| Compound | Case | Functional | Remark | Result |
|---|---|---|---|---|
| clean Mo(110) surface | bis(ethylcyclopentadienyl)ruthenium adsorbed on a full inhibitor layer of butanal (bound by butanal → C4H7O* + ½ H2; 5.9 per nm²), cell footprint 1.54 nm², gas pressure set to 10 Pa | transition-state theory on optB88-vdW//r2SCAN+rVV10 | not checked against measurements; with estimated vibrations | log₁₀ of the equilibrium fractional surface coverage of the undissociated molecule at 250 °C, reactions excluded -7.7 |
| bare Cu(111) | benzoic acid adsorbed, 0.88 nm² cell, gas at 10 Pa | transition-state theory on optB88-vdW//r2SCAN+rVV10 | not checked against measurements | log₁₀ of the equilibrium fractional surface coverage of the undissociated molecule at 250 °C, reactions excluded -5.6 |
| amorphous InGaZnO4 with 6.9 OH per nm² | bis(ethylcyclopentadienyl)ruthenium adsorbed on a full inhibitor layer of butanethiol (bound by BuSH + OH* → C4H9S* + H2O; 5.2 per nm²), less one molecule per cell,, 1.16 nm² cell, gas at 10 Pa | transition-state theory on rev-vdW-DF2//r2SCAN+rVV10 | not checked against measurements; one patch of a glass that a learned potential made; the slab has a lower form; with estimated vibrations | log₁₀ of the equilibrium fractional surface coverage of the undissociated molecule at 250 °C, reactions excluded -9.0 |
| amorphous HfO₂ surface with an OH density of 6.7 nm⁻² | tris(dimethylamino)(methyl)silane adsorbed, cell footprint 1.19 nm², gas pressure set to 10 Pa | transition-state theory on optB88-vdW//r2SCAN+rVV10 | not checked against measurements; one patch of a glass that a learned potential made | log₁₀ of the equilibrium fractional surface coverage of the undissociated molecule at 250 °C, reactions excluded -3.6 |
| clean Co(0001) surface | MoO2Cl2 adsorbed on a full inhibitor layer of butanethiol (bound by BuSH → C4H9S* + ½ H2; 6.1 per nm²), cell footprint 1.47 nm², gas pressure set to 10 Pa | transition-state theory on r2SCAN+rVV10 | not checked against measurements; with estimated vibrations | log₁₀ of the equilibrium fractional surface coverage of the undissociated molecule at 400 °C, reactions excluded -9.3 |
| amorphous Si3N4 with 4.3 NH2 and 4.3 NH per nm², carrying the product of Ru(dmbd)(CO)3 → Ru(dmbd)(CO)2* + CO | H2 adsorbed, 1.16 nm² cell, gas at 10 Pa | transition-state theory on r2SCAN+rVV10 | not checked against measurements; one patch of a glass that a learned potential made; the slab has a lower form | log₁₀ of the equilibrium fractional surface coverage of the undissociated molecule at 250 °C, reactions excluded -8.0 |
| model SiOCH: methylated a-SiO₂, 2.8 Si-CH₃ nm⁻², 1.4 OH nm⁻² | tricarbonyl(trimethylenemethane)ruthenium adsorbed on a full inhibitor layer of (dimethylamino)trimethylsilane (bound by SiMe3(NMe2) + H* → SiC3H9* + C2H7N; 0.7 per nm²), cell footprint 1.45 nm², gas pressure set to 10 Pa | transition-state theory on HSE06-D3(BJ)//r2SCAN+rVV10 | not checked against measurements; one patch of a glass that a learned potential made; the slab may have a lower form; with estimated vibrations | log₁₀ of the equilibrium fractional surface coverage of the undissociated molecule at 250 °C, reactions excluded -8.5 |
| clean W(110) surface | HfCl4 adsorbed on a full inhibitor layer of 1,2,4-triazole (bound by triazole → C2H3N3*; 2.7 per nm²), cell footprint 1.48 nm², gas pressure set to 10 Pa | transition-state theory on rev-vdW-DF2//r2SCAN+rVV10 | not checked against measurements; with estimated vibrations | log₁₀ of the equilibrium fractional surface coverage of the undissociated molecule at 250 °C, reactions excluded -0.4 |